First-principles data

According to DFT (PBEsol), Cr2TiTa2C5 (R3m) has a heat of formation of -0.39 eV atom⁻¹.
At the r2SCAN meta-GGA level, CoAg<sub>3</sub> (Pm-3m, no. 221) shows a heat of formation of 0.26 eV atom⁻¹.
According to mBEEF, AuSi4P2 (C2/m) (remark: doubtful: it includes the strain energy of another functional's geometry) has a heat of formation of 0.16 eV atom⁻¹.
According to DFT (PBEsol), SrGdF5 (P4/mmm) has a heat of formation of -4.00 eV atom⁻¹.